First-principles data

PBE0-D3(BJ)//ωB97X-D3(BJ) predicts that the gas-phase oxidative addition Ir(EtCp) + NH3 → IrH(EtCp)(NH2) (remark: the same calculation in ωB97M-V missed its lab check on activation energies; strong spin-orbit coupling is left out) has a ΔH‡(298 K) relative to separated reactants on the singlet surface of -84.3 kJ mol⁻¹.

r2SCAN+rVV10 gives the reaction Si-O + HF → Si-F + H-O of one molecule with one Si-O bond in OSG network (SiCOH) of composition Si<sub>22</sub>C<sub>22</sub>O<sub>33</sub>H<sub>66</sub> with as many CH3 groups as silicon atoms (scission of a representative 1.62 Å bond, with 3 O and 1 C around the attacked silicon and 2 Si subtending 150° at the leaving oxygen) (remark: not checked against measurements; the glass is a bond-switching model) an energy of the molecular precursor state relative to the gas-phase molecule plus the empty glass of -0.52 eV.

LC-ωPBE-D3(BJ)/SMD//B3LYP-D4 predicts that the aqueous cleavage of the Hf-O bond of Hf(OH)3-OY(OH)2(H2O) (a cluster model of doped or mixed HfO2) by HCl (3 further explicit waters, etchant at 1 mol/L, its parts already together, a path on which the metal first binds the new group) (remark: this method missed its lab check; the change with temperature is unreliable; the metal has fewer neighbors than in many solids, so may react far more easily than its film; the metal may hold too few waters; ωB97M-V's barriers on metals are below measured ones; forms with a further bridge, which can be much lower, were left out) has a decadic logarithm of the Eyring–Polanyi rate per bond in s⁻¹ at 80 °C with the pre-formed etchant complex at 1 mol dm⁻³ of 1.5.

CCSD(T)//ωB97X-D3(BJ) predicts that gaseous MoF2(NH2) (name: amidodifluoromolybdenum) (remark: not checked against measurements) has an ionisation energy (vertical) of 8.85 eV, an adiabatic ionisation energy of 8.41 eV and a vertical electron affinity (VEA) of 0.76 eV.

r2SCAN+rVV10 predicts that In-doped wurtzite Al<sub>0.83</sub>Sc<sub>0.17</sub>N with In on 4.17% of cation sites (stress-free, Al<sub>38</sub>Sc<sub>8</sub>In<sub>2</sub>N<sub>48</sub> SQS supercell, one configuration) (remark: this method missed its lab check) has a k<sub>t</sub>^2 of 10.9 %.

r2SCAN meta-GGA predicts that HfO<sub>2</sub> with the monoclinic P21/c structure, Tb acceptors on 12.5% of the cation sublattice, O-site vacancies (3.12%) providing charge compensation (stress-free, Hf<sub>28</sub>Tb<sub>4</sub>O<sub>62</sub> SQS supercell, one configuration) (remark: not checked against measurements; 4f levels left out) has a calculated E<sub>gap</sub> (counting any defect levels) of 4.25 eV.

rev-vdW-DF2 gives C<sub>2</sub>H<sub>2</sub>* → CHC* + H* on Al/Rh-terminated RhAl(110) (remark: not checked against measurements) a reaction energy with each species adsorbed separately of 0.45 eV.

HSE06-D3(BJ)//r2SCAN+rVV10 with a ωB97M-V cluster correction predicts that the etch step (*Ge)SiHF2 + HF(g) → *GeH + SiHF3(g) (HF breaking the last Si-Ge back bond) on Ge(111):H (1 H per top Ge) (A<sub>cell</sub> = 1.25 nm²) (remark: r2SCAN+rVV10 missed its lab check on barriers) has an E<sub>act</sub> (adsorbed reactants → TS) of 1.51 eV, an E(TS) − E(separated reactants) of 1.29 eV and an E<sub>a</sub>,rev (from adsorbed products) of 2.73 eV.